Computed values

## NaCaAsO₄ (I-4)
PBEsol results
remark: doubtful: two programs disagree under PBEsol
m_h* (harmonic average over directions): 6.658 m_e